1. BaAgAs(11-20) surface (P63/mmc), film 9.1 angstroms in thickness: HSE06+D3(BJ) ionisation energy 3.64 eV
2. Si5C3Ge2(100) surface (C2), film 7.6 angstroms in thickness: r²SCAN (remark: doubtful: the cells may differ in a second way, such as a distortion that only some of them made, so their differences needn't come from the stated change) ionisation energy 4.49 eV
3. aluminium tantalate (AlTaO4) (C2/m), (100) surface, film 11.6 angstroms in thickness: HSE06@PBE ionisation energy 8.90 eV
4. BiSbSeTe2 (P2/m), nanosheet, layer number N = 1: HSE ionisation energy 5.35 eV